Hf2Ti2C3 (space group No. 139) by GGA-PBEsol -> formation enthalpy -0.8 eV per atom
SrCuO6I (space group P312), +0.75% uniaxial strain along [1-100] by r²SCAN -> minimum optical phonon frequency ω_min at the Γ point (imaginary modes negative) 122.6 cm^-1
rock-salt tantalum monocarbide, -1.5% biaxial strain in the (110) plane by PET-OMat-S (machine-learned potential) (remark: without LO-TO splitting) -> top zone-centre optical mode 564 cm^-1
MgAs2 (space group I4122) by PET-OMAD-S (machine-learned potential) (remark: without LO-TO splitting) -> top zone-centre optical mode 292 cm^-1
ordered Cd0.8Zn0.2S (space group No. 160) by optB88-vdW -> formation enthalpy -0.8 eV per atom
RuPSe (space group P21/c), at 3 GPa by GGA-PBEsol -> atomic volume 16 A^3/atom
Ba2Mg3Ga (space group No. 166) by r²SCAN -> ρλ along the c-axis 16.11 10⁻¹⁶ Ω m²
V2GaC (space group P63/mmc), +1.2% uniaxial strain along [11-20] by DFT-LDA -> density of states within about 0.2 eV of the Fermi energy 0.549 states/eV per atom, strain energy per atom 1.549 meV atom⁻¹, σ (uniaxial, tension positive) 3.691 GPa
SrPdAgGe2 (space group No. 22) by r²SCAN -> atomic volume 21 A^3/atom
RhCu2 (space group No. 164) by DFT-LDA -> density of states within about 0.2 eV of the Fermi energy 0.857 states/eV per atom, average band velocity magnitude at E_F 3.621 10⁵ m/s
LaIrAl3 (space group No. 107) by HSE -> bulk elastic modulus 94 GPa
SrIrO3 (space group No. 74) by HSE -> atomic volume 12 A^3/atom
In4PAsSb2 (space group Pmm2) by r²SCAN -> minimum optical phonon frequency ω_min at the Γ point (imaginary modes negative) 37.01 cm^-1, orientation-averaged phonon thermal conductivity at room temperature 10.53 W m-1 K-1, orientation-averaged phonon thermal conductivity at room temperature for isotopically pure material 10.57 W m-1 K-1
Ba4LiZn3Ge4 (space group No. 121) by HSEsol -> density of states within about 0.4 eV of the Fermi energy 0.284 states/eV per atom
ordered MgGe0.5Sn0.5 (space group No. 139) by r²SCAN -> theoretical density 4.722 g/cm³, average distance from each atom to its closest neighbor 3.063 Å, lattice constant a 4.514 Å, lattice parameter c 8.280 Å, avg. NN distance at the Ge site (12 neighbors) 3.106 Å
Pb4SnSTe4 (space group No. 166), +2% biaxial strain in the (10-10) plane, other dimensions held by r²SCAN -> theoretical band gap E_g 0.6 eV
Ni6BiSb (space group No. 65) by GGA-PBEsol -> density of states within about 0.2 eV of the Fermi energy 0.813 states/eV per atom
tungsten monohydride (WH) (space group No. 194), -1.5% biaxial strain in the (0001) plane by GGA-PBEsol -> atomic volume 9 A^3/atom
Nb4N5 (space group I4/m), +1.6% biaxial strain in the (001) plane by r²SCAN (remark: without LO-TO splitting) -> top zone-centre optical mode 621 cm^-1
orthorhombic platinum monogermanide, +0.75% biaxial strain in the (100) plane by HSE12s+SOC -> density of states within about 0.2 eV of the Fermi energy 0.202 states/eV per atom, strain energy per atom 1.352 meV atom⁻¹, direction-averaged in-plane stress σ_ip (positive for tension) 1.800 GPa
orthorhombic bismuth metasilicate (space group No. 36) by r²SCAN -> atomic volume 14 A^3/atom
CaIrPtSi2 (space group No. 119) by HSE -> minimum optical phonon frequency ω_min at the Γ point (imaginary modes negative) 109.5 cm^-1
MgZrAuZn (space group No. 216) by PBEsol+SOC -> minimum optical phonon frequency ω_min at the Γ point (imaginary modes negative) 102.4 cm^-1
NaOsF6 (space group No. 148) by HSE -> minimum optical phonon frequency ω_min at the Γ point (imaginary modes negative) -80.85 cm^-1
Cd2B (space group No. 164), on the lattice of Mg2B by HSE -> density of states within about 0.2 eV of the Fermi energy 0.213 states/eV per atom
K4ZnP2 (space group No. 166) by DD-RSH-CAM -> theoretical band gap E_g 2.2 eV
NaCl-type silver(I) chloride by HSE -> theoretical band gap E_g 2.4 eV; vs experimental value: band gap = 3.3 eV (face-centred cubic)
ordered In0.5Ga0.25Al0.25Sb (space group No. 38) by r²SCAN+D3(BJ)-ATM -> formation enthalpy -0.2 eV per atom
In5Ga2P5As2 (space group No. 160), +1.5% biaxial strain in the (0001) plane, other dimensions held by PET-MAD-S 1.6 (machine-learned potential) -> strain energy per atom 5.232 meV atom⁻¹, direction-averaged in-plane stress σ_ip (positive for tension) 2.177 GPa
SrCaN12 (space group F222) by SG4 -> ΔE_mix vs. Fddd SrN6 and Fddd CaN6 1.925 meV atom⁻¹
Cu3Ni (space group P63/mmc) by r²SCAN -> formation enthalpy 0.0 eV per atom
TiIrP (space group No. 216) by GGA-PBEsol (remark: without LO-TO splitting) -> top zone-centre optical mode 292 cm^-1